{"compound": "amorphous SiO2 surface at a coverage of 4.1 OH per nm²", "system": "O atom (in O2S; bonded to S) of reacted SO2 (inserted into a surface Si-O bond), areal coverage of 0.69 per square nanometer", "method": "r²SCAN+rVV10", "remark": "one small patch, and a learned potential made the glass; the surface is metastable, as it has a lower form; other products may be lower", "bonded O–S distance [angstrom]": 1.45, "perpendicular height above the outermost heavy atom of the adsorbate-free substrate [angstrom]": 0.6}